First-principles data

Crystal	Method	Remark	Adsorption energy relative to the free atom (negative = bound) [eV]
isolated Co adatom on one Zn layer pseudomorphic with Cu(111)	PBEsol	the same calculation in r2SCAN+rVV10 missed its lab check on metal adatoms; the added element's arrangement is assumed	-3.283
Rh/Mo(100) (single adatom)	RPBE	the same calculation in r2SCAN+rVV10 missed its lab check on metal adatoms	-5.511
isolated Mo adatom on one Ta layer pseudomorphic with W(110)	r2SCAN+rVV10	this method missed its lab check on metal adatoms; the added element's arrangement is assumed	-4.244
a single Cu adatom on two layers of pseudomorphic Rh on Ru(0001)	r2SCAN+rVV10	this method missed its lab check on metal adatoms; the slab's magnetism may be an artefact; the added element's arrangement is assumed	-3.502
one adsorbed Rh atom on the bare (100) surface of TiN	rev-vdW-DF2	the same calculation in r2SCAN+rVV10 missed its lab check on metal adatoms; the program warned about an electronic state	-4.222
lone fluorine adatom on monolayer WSe<sub>2</sub>	PBEsol	not checked against measurements	-2.031
one adsorbed Co atom on the bare (100) surface of TiC	r2SCAN+rVV10	this method missed its lab check on metal adatoms	-2.942
Zr/Ni(111) (single adatom)	RPBE	the same calculation in r2SCAN+rVV10 missed its lab check on metal adatoms	-5.910
isolated Cu adatom on Co(0001) with 25% Si in the top layer	RPBE	the same calculation in r2SCAN+rVV10 missed its lab check on metal adatoms; the added element's arrangement is assumed	-2.368
a single Rh adatom on bare CoSi2(111), ending in a Si-Co-Si trilayer	RPBE	the same calculation in r2SCAN+rVV10 missed its lab check on metal adatoms	-5.846
isolated Mo adatom on one Pt layer pseudomorphic with Ir(111)	r2SCAN+rVV10	this method missed its lab check on metal adatoms; functionals disagree on its spin; the added element's arrangement is assumed	-3.496
lone niobium adatom on monolayer MoS<sub>2</sub>	rev-vdW-DF2	the same calculation in r2SCAN+rVV10 missed its lab check on metal adatoms	-2.948
one adsorbed Rh atom on the bare (110) surface of RuAl	r2SCAN+rVV10	this method missed its lab check on metal adatoms; the program warned about an electronic state; the slab's magnetism may be an artefact	-4.951
single Cu adatom on Cl-covered Rh(111) (θ_Cl = 0.25 ML)	r2SCAN+rVV10	this method missed its lab check on metal adatoms; the adatom is metastable, as it's lower once it enters or rearranges the surface; the slab's magnetism may be an artefact; the added element's arrangement is assumed	-3.432
single Co atom adsorbed on Si(111) with a monolayer of Cl (one atop each top-layer Si atom)	HSE06+D3(BJ)//r2SCAN+rVV10	the same calculation in r2SCAN+rVV10 missed its lab check on metal adatoms; the adatom is metastable, as it's lower once it enters or rearranges the surface; it lies within the top layers, so is no ordinary adatom	-1.937